Calculated properties

We ran DFT (PBEsol) on ZnNbF6 (space group P312) and found that its elastic constant C33 is 103.2 GPa, its elastic constant C44 is 34.94 GPa, its VRH Poisson's ratio is 0.296, its polycrystalline longitudinal sound velocity is 4.209 km s⁻¹, its isotropic aggregate VS is 2.264 km s⁻¹ and its θD^el is 321.1 K.
When Al2GaInSb4 (space group No. 8) is calculated with mBEEF, the atomic volume is 30.6 Å3/atom.